r²SCAN+SOC run on ZnAg4Sr [#187], +3% biaxial strain in the (0001) plane, other dimensions held finished: density of electronic states g(E) within roughly 0.2 eV on either side of the Fermi level = 0.414 states/eV per atom, strain-induced change in total energy = 15.67 meV/atom, average in-plane normal stress (+ tensile, − compressive) = 3.642 GPa
r²SCAN run on Pt3Nb [#221], +1.5% uniaxial strain along [001], other dimensions held finished: density of electronic states g(E) within roughly 0.2 eV on either side of the Fermi level = 1.310 states/eV per atom, Fermi-surface average of v_F = 2.565 10⁵ m/s, strain-induced change in total energy = 3.859 meV/atom, σ_uniaxial (tensile > 0) = 5.181 GPa